Calculated properties

* ZB gallium(III) arsenide, interstitial tungsten atom, charge +2, spin 1, about C3v symmetry, nucleus: Ga with 4 As at 2.44 to 2.50 Å, 4.69 Å from the atom with the most spin, mean of 3 alike: r2SCAN on HSE06 geometries net spin on the atom (in its Voronoi cell) -0.001 electrons
* monoclinic HfO2 (space group P21/c), Y on Hf's site next to interstitial H, charge -1, spin 1/2, about C1 symmetry, nucleus: Y with 7 O at 2.15 to 2.35 Å and 1 H at 2.73 Å, part of the defect, 4.23 Å from the atom with the most spin: PBEsol on HSE06 geometries (remark: this charge is never the stable one) net spin on the atom (in its Voronoi cell) 0.000 electrons
* diamond cubic Si (space group Fd-3m), Sn on Si's site next to interstitial Cr, charge +1, spin 5/2, about C2v symmetry, nucleus: Cr with 9 Si at 2.48 to 2.78 Å and 1 Sn at 2.84 Å, part of the defect and with the most spin: PBEsol on HSE06 geometries net spin on the atom (in its Voronoi cell) 3.327 electrons
* α-quartz SiO2 (space group P3221), Sn on Si's site next to interstitial Cu, charge +2, spin 1/2, about C1 symmetry, nucleus: Sn with 4 O at 1.86 to 2.00 Å, part of the defect, 2.98 Å from the atom with the most spin: DD-PBE0 on HSE06 geometries net spin on the atom (in its Voronoi cell) 0.000 electrons
* wurtzite gallium(III) nitride, cadmium substitutional on gallium adjacent to a cadmium substitutional on gallium, charge +1, spin 3/2, about C1 symmetry, nucleus: Cd with 4 N at 2.12 to 2.23 Å, part of the defect, 2.17 Å from the atom with the most spin: DFT-HSE06 net spin on the atom (in its Voronoi cell) 0.066 electrons, net s spin on the atom (in its PAW sphere) -0.029 electrons, net p spin on the atom (in its PAW sphere) 0.041 electrons, net d spin on the atom (in its PAW sphere) 0.070 electrons, net f spin on the atom (in its PAW sphere) 0.006 electrons
* zinc blende Si0.5Ge0.5, zinc substitutional on silicon, an ordered alloy, charge 0, spin 1, about C3v symmetry, nucleus: Ge with 3 Si at 2.37 to 2.40 Å and 1 Zn at 2.46 Å, with the most spin, mean of 3 alike: DD-PBE0 on HSE06 geometries (remark: probably depends on the cell's size) net spin on the atom (in its Voronoi cell) 0.129 electrons
* germanium-I, interstitial iron atom, at the measured lattice, charge +1, spin 3/2, about C3v symmetry, nucleus: Ge with 4 Ge at 2.43 to 2.49 Å and 1 Fe at 2.57 Å, 2.57 Å from the atom with the most spin: r2SCAN on HSE06 geometries net spin on the atom (in its Voronoi cell) 0.000 electrons
* ordered Hf0.5Zr0.5O2 (space group Pc), aluminum substitutional on zirconium adjacent to an yttrium substitutional on hafnium, polar orthorhombic phase, Hf and Zr in alternate (001) planes, charge -1, spin 1/2, about C1 symmetry, nucleus: Hf with 7 O at 2.01 to 2.29 Å, 3.22 Å from the atom with the most spin: r2SCAN on HSE06 geometries (remark: this charge is never the stable one) net spin on the atom (in its Voronoi cell) -0.003 electrons
* beta-silicon nitride (space group P63/m), hafnium substitutional on silicon adjacent to a magnesium substitutional on silicon, charge -1, spin 1/2, about Cs symmetry, nucleus: Hf with 5 N at 1.98 to 2.64 Å, part of the defect, 1.98 Å from the atom with the most spin: PBEsol on HSE06 geometries net spin on the atom (in its Voronoi cell) -0.002 electrons
* monoclinic zirconium oxide, tantalum substitutional on zirconium adjacent to an yttrium substitutional on zirconium, charge +1, spin 1/2, about C1 symmetry, nucleus: Y with 7 O at 2.18 to 2.36 Å, part of the defect, 2.36 Å from the atom with the most spin: r2SCAN on HSE06 geometries net spin on the atom (in its Voronoi cell) -0.006 electrons
* diamond (carbon), oxygen at a substitutional site adjacent to tin at a substitutional site, charge -1, spin 1/2, about C1 symmetry, nucleus: C with 4 C at 1.52 to 1.55 Å, 2.28 Å from the atom with the most spin: r2SCAN on HSE06 geometries net spin on the atom (in its Voronoi cell) 0.046 electrons
* β-gallia, lithium substitutional on gallium adjacent to a tin substitutional on gallium, charge +1, spin 1, on the Ga site with 4 O at a mean 1.84 Å and the Ga site with 6 O at a mean 2.00 Å, about Cs symmetry, nucleus: Sn with 6 O at 2.01 to 2.12 Å, part of the defect, 4.49 Å from the atom with the most spin: DD-PBE0 on HSE06 geometries net spin on the atom (in its Voronoi cell) 0.000 electrons
* 4H-SiC (space group P63mc), Be on Si's site next to interstitial H, 4H polytype, charge 0, spin 1/2, on the quasi-cubic site of Si, about C1 symmetry, nucleus: Si with 4 C at 1.86 to 1.90 Å, 1.86 Å from the atom with the most spin: DFT-HSE06 net spin on the atom (in its Voronoi cell) -0.001 electrons, net s spin on the atom (in its PAW sphere) -0.002 electrons, net p spin on the atom (in its PAW sphere) -0.005 electrons, net d spin on the atom (in its PAW sphere) 0.006 electrons
* wurtzite AlN (space group P63mc), C on N's site next to Si on Al's site, charge +1, spin 1/2, about Cs symmetry, nucleus: Al with 4 N at 1.88 to 1.94 Å, 2.95 Å from the atom with the most spin: PBEsol on HSE06 geometries net spin on the atom (in its Voronoi cell) 0.001 electrons
* tetragonal hafnium orthosilicate (HfSiO4) (space group I41/amd), aluminum substitutional on silicon adjacent to a titanium substitutional on hafnium, charge 0, spin 1/2, about Cs symmetry, nucleus: Al with 4 O at 1.70 to 1.83 Å, part of the defect, 1.83 Å from the atom with the most spin: PBEsol on HSE06 geometries net spin on the atom (in its Voronoi cell) -0.005 electrons
* cubic yttrium(III) oxide, bismuth substitutional on yttrium, charge -1, spin 1/2, on the Y site with 6 O at a mean 2.28 Å, about C3 symmetry, nucleus: Bi with 6 O at 2.37 to 2.61 Å, part of the defect and with the most spin: DFT-HSE06 (remark: this charge is never the stable one) net spin on the atom (in its Voronoi cell) 0.461 electrons, net s spin on the atom (in its PAW sphere) -0.003 electrons, net p spin on the atom (in its PAW sphere) 0.292 electrons, net d spin on the atom (in its PAW sphere) 0.003 electrons
* zinc-blende GaP (space group F-43m), S on P's site next to a vacancy of Ga, charge 0, spin 1, about C3v symmetry, nucleus: P with 3 Ga at 2.34 to 2.36 Å, with the most spin, mean of 3 alike: DFT-HSE06 net spin on the atom (in its Voronoi cell) 0.463 electrons, net s spin on the atom (in its PAW sphere) 0.027 electrons, net p spin on the atom (in its PAW sphere) 0.247 electrons, net d spin on the atom (in its PAW sphere) -0.001 electrons
* hexagonal lanthanum(III) oxide (space group P-3m1), cobalt substitutional on lanthanum, charge -2, spin 1, about C1 symmetry, nucleus: La with 7 O at 2.37 to 2.71 Å and 1 Co at 3.10 Å, 3.1 Å from the atom with the most spin: r2SCAN on HSE06 geometries net spin on the atom (in its Voronoi cell) -0.013 electrons